{"formula": "hexagonal InPd2CoSb", "sg": "P-6m2", "xc": "GAM", "remark": "doubtful", "largest spin moment on one atom [μB]": 0.793}
{"formula": "tetragonal HfCrC2", "sg": "I41/amd", "xc": "HSEsol", "largest spin moment on one atom [μB]": 2.161}